Simulation summary

Crystal & Space group & System & measured & Functional & Remark & Magnetic moment [μB per atom] \\
\hline
MnCdV2O7 & C2 & - & - & AM05 & not the ground state & 0.45 \\
CoCrS2Br2 & Pmm2 & atomically thin sheet, layer number N = 1 & - & LDA & - & 0.49 \\
χ-WCo3 & - & (0001) surface plane, 8.2 Å thin film & - & AM05 & - & 0.33 \\
Fe3Co2Ni & Cmmm & - & - & PBEsol & - & 2.03 \\
VFe2Co & P4/mmm & (110) surface plane, 8.1 Å thin film & - & PBEsol & doubtful & 1.12 \\
L10 FeNi & P4/mmm & (110) surface plane, 5.2 Å thin film & - & PBE & - & 1.72 \\
Co & Fd-3m & (001) surface, 4.3 Å film & - & PBE & - & 1.83 \\
VNbO4 & P-421m & (100) surface plane, 4.7 Å thin film & - & PBEsol & - & 0.33 \\
VTaO4 & Pmma & - & - & r2SCAN & - & 0.33 \\
CrSBr & Pmmn & atomically thin sheet, 2L & - & r2SCAN & - & 1.00 \\
MnP & Pnma & - & saturation moment per atom = 0.65 μB (saturation moment per Mn atom) & LDA & - & 0.68 \\
PdNi & R-3m & (10-10) surface, 4.6 Å film & - & vdW-DF2 & - & 0.55 \\
tetragonal rutile VO2 & - & - & - & PBEsol & - & 0.33 \\
Co2PdNi2 & I4mm & (110) surface plane, 7.1 Å thin film & - & LDA & - & 1.04 \\
ordered MnSi0.5Ge0.5 & P21 & (100) surface plane, 4.6 Å thin film & - & PBE & - & 1.19 \\
FePt2Ni & Pmmm & (110) surface plane, 8.6 Å thin film & - & PBE & - & 1.11 \\
K2NaCoF6 & F-43m & - & - & PBE+U & - & 0.40 \\
bcc Fe & Im-3m & (111) surface, 9.0 Å film & - & WC & - & 2.44 \\
MnFeNi2 & I-4m2 & - & - & PBEsol & - & 1.83 \\
CsCl-type SiCo & - & (110) surface plane, 17.7 Å thin film & - & r2SCAN & - & 0.41 \\
HfVO4 & I41md & (110) surface plane, 4.7 Å thin film & - & PBE & - & 0.17 \\
Mn2CoNi & P4/mmm & (110) surface plane, 6.1 Å thin film & - & PBEsol & - & 2.09 \\
Mn2IrPt & C2/m & (001) surface, 4.3 Å film & - & PBE & not the ground state & 1.97 \\
MnFeCo & I4mm & (100) surface plane, 7.0 Å thin film & - & r2SCAN & - & 2.69 \\
Ru2CoNi & Pmmm & (110) surface plane, 6.3 Å thin film & - & PBEsol & doubtful & 0.25 \\
Heusler Ni2MnSn & Fm-3m & (110) surface plane, 4.2 Å thin film & - & r²SCAN+rVV10 & - & 1.27 \\
L12 Pt3Mn & - & (111) surface plane, 9.1 Å thin film & - & PBE & - & 1.12 \\
LiMnAs & P4/nmm & (100) surface, 7.6 Å film & - & PBE & not the ground state & 0.80 \\
TiCrN2 & P4/mmm & (110) surface plane, 6.3 Å thin film & - & PBE & - & 0.73 \\
IrCo & R-3m & - & - & LDA & doubtful & 0.53 \\
Mn3Fe4 & R-3m & (0001) surface, 11.2 Å film & - & r2SCAN & - & 2.43 \\
CoNiCu & C2/m & (100) surface plane, 6.1 Å thin film & - & LDA & - & 0.71 \\